Crystal & Symmetry & System & Functional & Calculated band gap [eV] \\
\hline
Cd₄SnS₂Se₃ & R3̄m & lattice fixed to that of Pb₄SnS₂Se₃ & r2SCAN & 0.00 \\